DFT results

## hydroxylated monoclinic ZrO2(-111), with 4.5 bridging OH per nm², carrying the product of Ru(dmbd)(CO)3 → Ru(dmbd)(CO)2* + CO, reaction Ru(dmbd)(CO)2* + H2 → Ru(dmbd)(CO)(H2)* + CO, 1.33 nm² cell
optB88-vdW//r2SCAN+rVV10 results
remark: not checked against measurements
activation barrier (from the adsorbed state): 1.73 eV
transition-state energy (relative to the separated reactants): 1.53 eV
reaction energy (from the separated reactants to the adsorbed products): 1.27 eV
reaction energy (from the separated reactants to the separated products): 1.41 eV
desorption energy of the gaseous product: 0.14 eV

## amorphous Al₂O₃ with 7.2 OH/nm², reaction [C2H3O2]* + MoO2(acac)2 → acac* + [C2H3O2]MoO2(acac)* (MoO2(acac)2 = bis(acetylacetonato)dioxomolybdenum) at a full inhibitor layer of acetic acid (bound by AcOH + OH* → C2H3O2* + H2O; 5.4 per nm²), lateral cell area: 1.11 nm²
HSE06-D3(BJ)//r2SCAN+rVV10 results
remark: not checked against measurements; a higher saddle may lie on the way; crowded by its periodic images; from a constrained structure, not a true saddle; one patch of a glass that a learned potential made; the reference layer relaxed to a lower form; the slab has a lower form
activation barrier (from the adsorbed state): 3.34 eV

## a-HfO₂ with 6.7 OH groups per nm² after chemisorption of Ru(PhEt)(Et-chd) at a surface O-H site to form O-Ru(PhEt)(Et-chd·H)*, reaction Ru(PhEt)(Et-chd·H)* + H2 → RuH(PhEt)(Et-chd·H)* + H* (with that H on an atom that held the fragment), lateral cell area: 1.19 nm²
r2SCAN+rVV10 results
remark: not checked against measurements; a lower path may exist; one patch of a glass that a learned potential made; the precursor's own reaction is doubtful
activation barrier (from the adsorbed state): 1.28 eV
transition-state energy (relative to the separated reactants): 1.14 eV

## clean (0001) surface of ruthenium, reaction C3H8ClSi* → CH2* + C2H6ClSi* at a full inhibitor layer of chlorotrimethylsilane (bound by SiMe3Cl → SiC3H8Cl* + ½ H2; 2.5 per nm²), lateral cell area: 1.57 nm²
rev-vdW-DF2//r2SCAN+rVV10 results
remark: r2SCAN+rVV10 missed its lab check on layers' densities and losses; some of the layer's molecules broke further as it was packed
activation barrier: 0.01 eV

## clean (0001) surface of cobalt, reaction Mo(NtBu)2(NMe2)2 → Mo(NtBu)(NMe2)2* + NtBu* (Mo(NtBu)2(NMe2)2 = bis(tert-butylimido)bis(dimethylamido)molybdenum), lateral cell area: 1.47 nm²
RPBE//r2SCAN+rVV10 results
remark: r2SCAN+rVV10 missed its lab check on barriers; a higher saddle may lie on the way
activation barrier (from the adsorbed state): 0.80 eV
transition-state energy (relative to the separated reactants): 2.02 eV

## bare TiN(100), reaction Mo(CO)6 → Mo(CO)5* + CO* at a full inhibitor layer of butanethiol (bound by BuSH → C4H9S* + ½ H2; 5.6 per nm²), 1.78 nm² cell
rev-vdW-DF2//r2SCAN+rVV10 results
remark: not checked against measurements; from a constrained structure, not a true saddle; its electronic state is in doubt; the reference layer relaxed to a lower form
activation barrier (from the adsorbed state): 5.41 eV

## clean (110) surface of tungsten, reaction C2F3O* + H2 → C2HF3O + H* at a full inhibitor layer of CF3COOH (bound by CF3COOH → C2OF3* + O* + ½ H2; 3.4 per nm²), lateral cell area: 1.48 nm²
RPBE//r2SCAN+rVV10 results
remark: r2SCAN+rVV10 missed its lab check on layers' densities and losses
activation barrier (from the adsorbed state): 0.05 eV
transition-state energy (relative to the separated reactants): 0.32 eV
largest barrier from a minimum on the path itself: 1.03 eV
reaction energy (from the separated reactants to the adsorbed products): -0.11 eV
reaction energy (from the separated reactants to the separated products): 0.50 eV
desorption energy of the gaseous product: 0.61 eV

## a-MoO₃ surface (4.1 OH nm⁻²) representing the native oxide of molybdenum, reaction MoCl5 → MoCl4* + Cl* at a full inhibitor layer of acetic acid (bound by AcOH + OH* → C2H3O2* + H2O; 4.1 per nm²), less one molecule per cell,, lateral cell area: 1.46 nm²
HSE06-D3(BJ)//r2SCAN+rVV10 results
remark: not checked against measurements; from a constrained structure, not a true saddle; its electronic state is in doubt; may be too low, as electrons probably enter the slab's coarsely sampled conduction band; one patch of a glass that a learned potential made; the reference layer relaxed to a lower form
activation barrier (from the adsorbed state): 0.36 eV

## AlN(0001), with NH2 on three in four of the top Al atoms and NH3 on the rest, carrying the product of Mo(cht)(CO)3 → Mo(cht)(CO)2* + CO, reaction Mo(cht)(CO)2* + H2 → MoH(CO)2(cht·H)* (and then MoC9H10O2 leaves to the gas), lateral cell area: 1.00 nm²
HSE06-D3(BJ)//r2SCAN+rVV10 results
remark: not checked against measurements; the polar slab has an unscreened field
activation barrier (from the adsorbed state): 1.56 eV
transition-state energy (relative to the separated reactants): 1.46 eV
reaction energy (from the separated reactants to the adsorbed products): 0.13 eV
reaction energy (from the separated reactants to the separated products): 0.83 eV
desorption energy of the gaseous product: 0.70 eV

## dimerized (100) face of Si₀.₅Ge₀.₅ (2×1 reconstruction, every dimer atom singly H-terminated), reaction RuCp2 → Ru(C5H5)* + C5H5* (RuCp2 = bis(cyclopentadienyl)ruthenium), lateral cell area: 1.22 nm²
rev-vdW-DF2//r2SCAN+rVV10 results
remark: r2SCAN+rVV10 missed its lab check on barriers; a lower path may exist; one random arrangement of the alloy; other bonds change too; the saddle covers only part of the step
activation barrier (from the adsorbed state): 2.85 eV
transition-state energy (relative to the separated reactants): 2.32 eV

## amorphous SiO2 with 4.1 OH per nm², reaction O-[C3H9Si]* + Cu(hfac)2 → O-Cu(hfac)* + [C3H9Si]hfac (Cu(hfac)2 = bis(hexafluoroacetylacetonato)copper) at a full inhibitor layer of (dimethylamino)trimethylsilane (bound by SiMe3(NMe2) + H* → SiC3H9* + C2H7N; 2.8 per nm²), 1.45 nm² cell
r2SCAN+rVV10 results
remark: not checked against measurements; crowded by its periodic images; one patch of a glass that a learned potential made; the slab has a lower form
activation barrier (from the adsorbed state): 2.59 eV

## amorphous WO₃ with an OH density of 4.1 nm⁻², as a model of native W oxide, reaction Ru(chd)(CO)3 → Ru(chd)(CO)2* + CO (Ru(chd)(CO)3 = tricarbonyl(1,3-cyclohexadiene)ruthenium), lateral cell area: 1.46 nm²
optB88-vdW//r2SCAN+rVV10 results
remark: r2SCAN+rVV10 missed its lab check on barriers; a lower path may exist; one patch of a glass that a learned potential made
activation barrier (from the adsorbed state): 1.61 eV
transition-state energy (relative to the separated reactants): 0.71 eV

## pristine cubic TaN(100), distorted, reaction Ru(EtCp)2 → Ru(EtCp)* + EtCp* (Ru(EtCp)2 = bis(ethylcyclopentadienyl)ruthenium), lateral cell area: 1.54 nm²
RPBE//r2SCAN+rVV10 results
remark: r2SCAN+rVV10 missed its lab check on barriers; a higher saddle may lie on the way; a structure isn't fully relaxed; its electronic state is in doubt; the ideal slab's distortion is peculiar to this cell; the saddle may be that of another motion
activation barrier (from the adsorbed state): 1.51 eV
transition-state energy (relative to the separated reactants): 2.07 eV

## Co native oxide surface model: wurtzite CoO(0001), 5.7 OH/nm², all bridging, reaction C2H5O* → C2H4 + OH* at a full inhibitor layer of ethanol (bound by EtOH + OH* → C2H5O* + H2O; 5.7 per nm²), lateral cell area: 1.40 nm²
rev-vdW-DF2//r2SCAN+rVV10 results
remark: r2SCAN+rVV10 missed its lab check on layers' densities and losses; the initial surface has a lower form; the reference surface relaxed to a lower form; this method nearly closes the oxide's gap
activation barrier: 1.85 eV
reaction energy (to the adsorbed products): 0.17 eV
reaction energy (to the separated products): 0.87 eV

## H-terminated 4H-SiC(0001) (one H per surface Si atom), reaction Si-H* + Hf(MeCp)2Me(OMe) → Si-Me* + HfH(MeCp)2(OMe) (Hf(MeCp)2Me(OMe) = methoxo(methyl)bis(methylcyclopentadienyl)hafnium), lateral cell area: 0.98 nm²
HSE06-D3(BJ)//r2SCAN+rVV10 results
remark: r2SCAN+rVV10 missed its lab check on barriers; a lower path may exist; on the hexagonally stacked one of this polytype's two terraces
activation barrier (from the adsorbed state): 2.44 eV
transition-state energy (relative to the separated reactants): 1.62 eV

## bare Mo(110), reaction MoO2Cl2 → MoO2Cl2* (between the inhibitors) at a full inhibitor layer of CF3C2H4SH (bound by CF3C2H4SH → C3H4SF3* + ½ H2; 5.9 per nm²), 1.54 nm² cell
optB88-vdW//r2SCAN+rVV10 results
remark: not checked against measurements; its electronic state is in doubt; the inhibitors move aside, over an unknown barrier; the top may be a constrained point on the way into the layer
activation barrier (from the adsorbed state): 3.32 eV

## amorphous Si₃N₄ surface with 4.3 F atoms and 4.3 NH groups per nm², reaction N-H* + Hf(NEtMe)4 → N-Hf(NEtMe)3* + HNEtMe (Hf(NEtMe)4 = tetrakis(ethylmethylamido)hafnium), lateral cell area: 1.16 nm²
HSE06-D3(BJ)//r2SCAN+rVV10 results
remark: r2SCAN+rVV10 missed its lab check on barriers; crowded by its periodic images; its edge-sharing tetrahedra may be unusually reactive; one patch of a glass that a learned potential made; the slab has a lower form
activation barrier (from the adsorbed state): 0.73 eV
transition-state energy (relative to the separated reactants): -0.74 eV

## Si(100)-(2×1), with one H on each dimer atom, carrying the product of Si-H* + Ru(tmm)(CO)3 → Si-Ru(CO)3(tmm·H)*, reaction Ru(CO)3(tmm·H)* + H2 → RuH(CO)3* + tmm·H2, lateral cell area: 1.18 nm²
r2SCAN+rVV10 results
remark: not checked against measurements; the precursor's own reaction is doubtful
activation barrier (from the adsorbed state): 1.26 eV
transition-state energy (relative to the separated reactants): 1.22 eV
reaction energy (from the separated reactants to the adsorbed products): -0.48 eV
reaction energy (from the separated reactants to the separated products): 0.73 eV
desorption energy of the gaseous product: 1.21 eV

## disordered RuO2 layer on Ru(0001), with 3.8 OH per nm² (a model of ruthenium's native oxide), carrying the product of O-H* + MoOF4 → O-MoOF3* + HF, reaction MoOF3* + H2 → MoHOF2* + HF, 1.57 nm² cell
rev-vdW-DF2//r2SCAN+rVV10 results
remark: not checked against measurements; its electronic state is in doubt; one patch of a glass that a learned potential made
activation barrier (from the adsorbed state): 1.53 eV
transition-state energy (relative to the separated reactants): 1.45 eV
reaction energy (from the separated reactants to the adsorbed products): 0.90 eV
reaction energy (from the separated reactants to the separated products): 1.11 eV
desorption energy of the gaseous product: 0.21 eV

## bare Pt(111), reaction C6H17N2Si* → CH2* + C5H15N2Si* at a full inhibitor layer of bis(dimethylamino)dimethylsilane (bound by SiMe2(NMe2)2 → SiC6H17N2* + ½ H2; 1.2 per nm²), 1.67 nm² cell
r2SCAN+rVV10 results
remark: this method missed its lab check on layers' densities and losses
activation barrier: 1.24 eV

## GaN(0001), with OH on three in four of the top Ga atoms and H2O on the rest, reaction O-H* + MoO2Cl2 → O-MoO2Cl* + HCl, 1.05 nm² cell
HSE06-D3(BJ)//r2SCAN+rVV10 results
remark: r2SCAN+rVV10 missed its lab check on barriers; a lower path may exist; includes a rearrangement of the surface; other bonds change too; the polar slab has an unscreened field; the slab has a lower form
activation barrier (from the adsorbed state): 1.10 eV

## clean (111) surface of copper, reaction Cu(dmap)2 → C10H23CuN2O2* + H* (by C-H scission; Cu(dmap)2 = bis(1-dimethylamino-2-propoxo)copper), lateral cell area: 1.48 nm²
r2SCAN+rVV10 results
remark: this method missed its lab check on barriers; a lower, reacted state exists
activation barrier (from the adsorbed state): 1.06 eV

## amorphous Si2N2O with 1.7 NH2, 3.4 OH and 3.4 NH per nm², reaction N-H* + RuCp2 → N-Ru(C5H5)* + CpH (RuCp2 = bis(cyclopentadienyl)ruthenium), 1.18 nm² cell
ωB97M-V//r2SCAN+rVV10 results
remark: r2SCAN+rVV10 missed its lab check on barriers; its edge-sharing tetrahedra may be unusually reactive; one patch of a glass that a learned potential made; the slab has a lower form
activation barrier (from the adsorbed state): 2.83 eV
transition-state energy (relative to the separated reactants): 1.96 eV

## Ge(100)-(2×1), with one H on each dimer atom, reaction Ge-H* + MoF6 → Ge-F* + MoHF5, 1.28 nm² cell
optB88-vdW//r2SCAN+rVV10 results
remark: r2SCAN+rVV10 missed its lab check on barriers; a higher saddle may lie on the way; an electron probably moves on adsorption; the path was followed in a higher electronic state
activation barrier (from the adsorbed state): 1.05 eV